ceria (ceric oxide) (#225), -4.5% biaxial strain in the (110) plane / DFT (LDA) / theoretical band gap: 1.92 eV; vs measured: unstrained CeO2 (Fm-3m): band gap 3.2 eV (bulk)
Y2Co2CSi2 (C2/m), at 1.5 GPa / HISS / volume: 14.7 Å³ per atom
BeZnSe2 (#115) / DFT-PBEsol / mean electronic relative permittivity: 6.703 / long-wavelength refractive index (mean over directions): 2.589 / birefringence (extraordinary less ordinary index): 0.019
TaVGa2 (#38) / rev-vdW-DF2 / density of states within about 0.2 eV of the Fermi level: 0.361 states/eV per atom / mean Fermi velocity: 3.451 10⁵ m/s
MgSc2C (#166) / DFT-PBEsol / formation energy: -0.40 eV per atom
beta-gallium mononitride, +3% biaxial strain in the (110) plane / LAK / energy relative to the unstrained cell: 25.14 meV/atom / mean in-plane stress, positive in tension: 11.61 GPa
ordered Ga0.5Al0.5As0.25Sb0.75 (#8), on the lattice of Ga2Al2PSb3 / hybrid DFT (HSE06) / theoretical smallest direct gap: 1.187 eV
Ba2LuFeO6 (#225) / DFT-PBEsol (remark: not the ground state; doubtful) / hole mass (harmonic mean over directions): 2.147 m_e
YTaN2 (#194) / DFT (r2SCAN) / formation energy: -1.64 eV per atom
GaAlNAs (#115) / hybrid DFT (HSE06) / bulk modulus: 115 GPa
CaLaS2 (P4/mmm) / vdW-DF3-opt2 / lowest optical phonon at the zone centre (negative if imaginary): 108.9 cm⁻¹
K2SrSiO4 (I-42m) / AM05 (remark: doubtful: it includes the strain energy of another functional's geometry) / formation energy: -2.29 eV per atom
ordered MgS0.2Se0.2Te0.6 (#160), -1.6% uniaxial strain along [0001] / DFT (r2SCAN) / lowest optical phonon at the zone centre (negative if imaginary): 29.41 cm⁻¹ / mean electronic relative permittivity: 4.672 / long-wavelength refractive index (mean over directions): 2.162 / birefringence (extraordinary less ordinary index): -0.013
Cs2TeF4Cl2 (#139) / optB88-vdW (remark: without LO-TO splitting) / highest zone-center phonon: 470 cm⁻¹
Au3AgZn4 (R-3m) / hybrid DFT (HSE06) / volume: 15.9 Å³ per atom
NbZn2Al (#123) / DFT (r2SCAN) / density of states within about 0.2 eV of the Fermi level: 0.216 states/eV per atom / mean Fermi velocity: 7.126 10⁵ m/s / Drude plasma energy (mean over directions): 4.882 eV / Drude plasma energy (in the basal plane): 4.919 eV / Drude plasma energy (along c): 4.808 eV / resistivity times mean free path, ρλ (mean over directions): 17.96 10⁻¹⁶ Ω m²